First-principles data

| compound | symmetry | case | method | remark | result |
|---|---|---|---|---|---|
| Zn$_4$PdCa$_2$Si$_3$ | P$\bar{4}$m2 | indium-for-zinc substitution (site 1 of 3), 1 in 12 | DFT-r2SCAN | - | DOS near E$_F$ (about ±0.4 eV) 0.288 states/eV per atom |
| CoZr$_2$Si | Pmc2$_1$ | - | DFT-PBEsol | - | V/N 16.8 Å^3/atom |
| Pt$_5$Mg$_2$As$_2$ | P4/mmm | - | LAK | doubtful: it relaxed to a cell whose proportions differ from the given one's by over 8% | formation energy per atom -0.48 eV/atom |
| Ga$_5$NAs$_4$(100) surface | Imm2 | 7.7 Å film | DFT-PBEsol | - | γ$_{surf}$ 0.58 J m⁻² |